Calculated properties

According to r²SCAN+rVV10, the reaction SiH2Cl2 → SiH2Cl* + Cl* (dissociative adsorption) on bare a-InGaZnO₄ (simulation box cross-sectional area: 1.16 nm2) (remark: one patch of a glass that a learned potential made) has an energy of the slab's highest occupied state with respect to vacuum prior to reaction of -7.24 eV, a lowest unoccupied eigenvalue of the slab prior to the step (E_vac = 0) of -5.32 eV and a change in the cell's outward dipole (with the products adsorbed, from the surface before the step) of 0.03 e Å.